formula  symmetry  method  polycrystalline longitudinal sound velocity [km/s]  v_t (polycrystal) [km/s]  Debye temperature Θ_D from the average sound velocity [K]
K3TlIn2I6  Cm  GGA-PBEsol  2.257  1.137  109.2
Ca4IrRh3Ag2  Cm  GGA-PBEsol  4.280  2.127  259.3
CaIrZn  Imma  GGA-PBEsol  4.326  2.222  285.5
RhCu2Al2  Cm  GGA-PBEsol  5.739  2.854  406.5
MnCo4InGa2  Pmmm  GGA-PBEsol  5.438  2.687  390.3
SrZn4Pd  P-6m2  GGA-PBEsol  4.042  2.025  258.7
RhIr7  Fm-3m  PET-OMat-S (machine-learned potential)  5.346  3.127  423.9
Mo2GaC  P-6m2  GGA-PBEsol  6.750  3.822  540.9